| compound | space group | functional | magnetization M [μB/atom] |
|---|---|---|---|
| WRh6Sn | P4/mmm | DFT-r2SCAN | 0.0 |